DFT results

PtZrS2Se2 (Pm, No. 6) by rev-vdW-DF2 (remark: doubtful) -> average electron effective mass 0.59 m_0